Calculated properties

HSE06 hybrid DFT run on zinc-blende aluminium phosphide, Ni in an interstitial position (Ni_i), neutral finished: Ni–P distance to the 4 nearest P neighbors = 2.39 Å, Ni–Al distance to the 6 nearest Al neighbors = 2.73 Å